First-principles data

rev-vdW-DF2 predicts that O-precovered Ru(0001) (11.8 O per nm²) with adsorbed CO (1.02 nm² cell) has a net Bader charge of the adsorbate of -0.08 e, an adsorbate-induced work function change of 0.05 eV and a highest harmonic wavenumber of the adsorbate of 2023 1/cm.
rev-vdW-DF2 gives CoCl adsorbed on Co/Si-terminated CoSi2(110) a net Bader charge of the adsorbate of -0.59 e, a ΔΦ upon adsorption (1 adsorbate per 1.21 nm²) of 0.05 eV and a highest harmonic wavenumber of the adsorbate of 245 1/cm.
r²SCAN+rVV10 predicts that Mo(NtBu)2(NMe2)2 adsorbed on α-cristobalite SiO2(101) with 2.4 OSiMe3 and 2.4 OH per nm² (coverage 0.61 per nm², intact) (remark: one of several forms of this termination) has a net Bader charge of the adsorbate of 0.02 e and a ΔE_vac on adsorption of 0.03 eV.
rev-vdW-DF2 gives H adatom on Ir(111) already carrying 5.8 CH3C species/nm² (1.03 nm² cell) a net Bader charge of the adsorbate of -0.10 e, an adsorbate-induced work function change of -0.01 eV and a highest harmonic wavenumber of the adsorbate of 2086 1/cm.